Calculated properties

According to DFT-PBEsol, tetragonal LuScCu2O2S2 [P4mm] has an elastic constant C44 of -1.41 GPa. At the PET-OMat-S (machine-learned potential) level, hexagonal SrAuSi [P63/mmc] shows an elastic constant C44 of 25.25 GPa, a Poisson's ratio (Hill average) of 0.296, a longitudinal speed of sound in a polycrystal of 3.769 km/s, a transverse speed of sound in a polycrystal of 2.029 km/s and an elastic Debye temperature of 231.0 K.